DFT results

| compound | symmetry | functional | formation energy per atom [eV/atom] |
|---|---|---|---|
| HgB2S4 | P-1 | DFT (r2SCAN) | -0.39 |
| Nb6GaTe | Pm-3 | DFT (PBEsol) | -0.25 |
| K2Sn(BO3)2 | R-3m | r2SCAN+rVV10 | -2.35 |
| SrAl2O(BO3)2 | R-3c | r2SCAN+rVV10 | -3.09 |
| La3PbH | Pm-3m | DFT (r2SCAN) | -0.55 |
| intermetallic Zr3CuAl5 | P-3m1 | DFT (r2SCAN) | -0.59 |
| Re3Tc | Pm-3m | DFT-LDA | 0.07 |
| cesium platinum phosphide CsPtP | P-6m2 | DFT (r2SCAN) | -0.57 |
| intermetallic Mg2AuAl3 | P63/mmc | DFT (r2SCAN) | -0.27 |
| Cs3AgO | P63/mmc | DFT (r2SCAN) | -0.68 |
| W5SiB2 | I4/mcm | DFT (PBEsol) | -0.32 |
| RaMgBiSb | P4/nmm | r2SCAN+rVV10 | -0.84 |